First-principles data

Compound, Space group, Functional, Bulk modulus [GPa]
Sr4CaGe3, I4/mcm, r2SCAN, 35